[GGA-PBEsol] Fe-Co-Ni compound FeCoNi3 (space group P3m1): formation enthalpy = 0.0 eV atom⁻¹
[N12] Sn2S3Te, Nb substituting for Sn (next to 4 S and 2 Te) in a sheet, 1 in 12: WF = 5.2 eV
[HSE06] indium gallium aluminum phosphide InGa2AlP4 (space group P3m1), neutral Ga monovacancy (site 1 of 2), 32-atom supercell, referenced to the pure elements (remark: doubtful: it includes the strain energy of another functional's geometry): ΔEf = 5.1 eV
[AM05] Mg-Au-Ag compound Mg2AuAg (space group Fm-3m), Cd on the Mg site, 1-in-16 replacement: electronic DOS in a window of about ±0.4 eV centered on the Fermi energy = 0.274 states/eV per atom
[r2SCAN+SOC] tungsten germanide WGe2 (space group I4/mmm): volume = 15 Å^3/atom
[PBEsol+U] magnesium yttrium selenide MgY2Se3, (001) surface slab, around 9 Å in thickness, indices relative to the ordered structure's axes, outermost Y exchanged for Dy: WF = 2.2 eV
[r²SCAN] titanium aluminum niobium carbide TiAlNb2C4 (space group C2/m), (010)-oriented surface, 7.7-Å-thick slab: calculated band-gap energy = 0.0 eV
[HSE06] Ca-Mg-In-Ga compound Ca3Mg3In2Ga (space group P-62m), (10-10)-oriented surface, 6.9-Å-thick slab: calculated band-gap energy = 0.0 eV
[GGA-PBEsol] Mg-La-Y compound Mg5La2Y (space group I4/mmm): formation enthalpy = -0.1 eV atom⁻¹
[rev-vdW-DF2] A15 Nb3Te, Li on the Nb site, 8.33% Li doping: electronic DOS in a window of about ±0.4 eV centered on the Fermi energy = 0.610 states/eV per atom
[BEEF-vdW] Sc-Sn compound Sc5Sn3 (space group P6_3/mcm), Ge on the Sn site, 8.33% Ge doping: electronic DOS in a window of about ±0.4 eV centered on the Fermi energy = 0.781 states/eV per atom
[HISS] LaRhNiGa2 (space group P4/nmm), (100) surface, 4.3 Å film: WF = 2.6 eV
[RS-DDH] potassium zinc phosphide KZnP (space group P6_3/mmc), Sn on the P site, 1-in-8 replacement (remark: doubtful): calculated widest gap in the density of states around EF = 0.576 eV, total spin moment ms of the cell = 0.000 μ_B, largest atomic spin magnetic moment = 0.000 μ_B
[HSE06] AgBO2 (space group C2/c), (100)-oriented surface, 8.7-Å-thick slab: CBM depth below vacuum = 4.5 eV
[r²SCAN] tantalum niobium phosphide TaNbP2 (space group Pm): mass density = 9.051 g/cm3, average nearest-neighbor distance = 2.508 Å, mean interatomic distance between tantalum and its 7 nearest neighbouring atoms = 2.619 Å, mean interatomic distance between niobium and its 7 nearest neighbouring atoms = 2.618 Å
[r²SCAN] Hf3WC4 (space group C2/m), (010) surface, 8.0 Å film: specific surface energy = 3.3 J/m2